Computed values

compound	space group	functional	electron effective mass along a [m_e]	electron effective mass along [010] [m_e]
K2 O4 Os1	C2/m, no. 12	r2SCAN	12	29